SiO2 on Si(001) (model 2), Si dangling bond (backed by three Si, a centre of the Pb family) (charge 0; spin moment 1 μB; 1.3 Å into the Si from the interface; nearest its centre are Si at 0.0 Å, Si at 2.3 Å and Si at 2.3 Å) in a stack by PBEsol on HSE06 geometries (remark: atoms' shifts narrowly missed their lab check; one small model of the interface) → defect-induced Si 2p core-level binding-energy shift without final-state effects, for an individual atom 3.6 Å from the defect centre 0.01 eV, mean defect-induced chemical shift of the oxygen 1s binding energy (initial state, 2 atoms at 3.8 Å from the defect centre) -0.01 eV, defect-induced Si 2p core-level binding-energy shift without final-state effects, for an individual atom 3.8 Å from the defect centre 0.00 eV, defect-induced Si 2p core-level binding-energy shift without final-state effects, for an individual atom 3.9 Å from the defect centre 0.01 eV, mean defect-induced chemical shift of the silicon 2p binding energy (initial state, 3 atoms at 4.0 Å from the defect centre) 0.00 eV
Hf0.5Zr0.5O2/SiO2 bilayer on (001) silicon, O vacancy (charge 0; 2.2 Å into the amorphous SiO2 from the Si/SiO2 interface at the channel's upper face; nearest its centre are Si at 1.2 Å, Si at 1.4 Å and O at 2.2 Å) in a stack by PBEsol on HSE06 geometries (remark: atoms' shifts narrowly missed their lab check; one small model of the interface) → defect-induced Si 2p core-level binding-energy shift without final-state effects, for an individual atom 3.9 Å from the defect centre 0.06 eV, defect-induced O 1s core-level binding-energy shift without final-state effects, for an individual atom 3.9 Å from the defect centre 0.00 eV
amorphous SiO2 on amorphous InGaZnO4 (model 2), O vacancy with added NH (charge 0; 6.3 Å into the amorphous SiO2 from the interface; nearest its centre are H at 0.5 Å, N at 0.5 Å and Si at 1.9 Å) in a stack by PBEsol on HSE06 geometries (remark: atoms' shifts narrowly missed their lab check; one small model of the interface) → mean defect-induced chemical shift of the silicon 2p binding energy (initial state, 2 atoms at 1.9 Å from the defect centre) -0.28 eV, defect-induced O 1s core-level binding-energy shift without final-state effects, for an individual atom 2.5 Å from the defect centre -0.07 eV, defect-induced O 1s core-level binding-energy shift without final-state effects, for an individual atom 2.7 Å from the defect centre -0.13 eV, defect-induced O 1s core-level binding energy shift (initial-state approximation, single atom at 2.8 Å from the defect centre, lower-valued of 2 groups there) -0.07 eV, defect-induced initial-state O 1s binding-energy shift for one atom 2.8 Å from the defect center (higher-valued of 2 site types at that distance) 0.05 eV, defect-induced O 1s core-level binding-energy shift without final-state effects, for an individual atom 2.9 Å from the defect centre -0.13 eV
all-amorphous Al2O3-on-SiO2 stack, O vacancy (charge 0; 1.2 Å into the amorphous Al2O3 from the interface; nearest its centre are Al at 1.6 Å, Al at 1.8 Å and Al at 2.1 Å) in a stack by PBEsol on HSE06 geometries (remark: atoms' shifts narrowly missed their lab check; one small model of the interface) → defect-induced Si 2p core-level binding-energy shift without final-state effects, for an individual atom 3.1 Å from the defect centre -0.12 eV, defect-induced O 1s core-level binding-energy shift without final-state effects, for an individual atom 3.2 Å from the defect centre -0.29 eV, defect-induced O 1s core-level binding-energy shift without final-state effects, for an individual atom 3.3 Å from the defect centre -0.12 eV, defect-induced Al 2p core-level binding-energy shift without final-state effects, for an individual atom 3.4 Å from the defect centre 0.03 eV, defect-induced O 1s core-level binding-energy shift without final-state effects, for an individual atom 3.4 Å from the defect centre -0.04 eV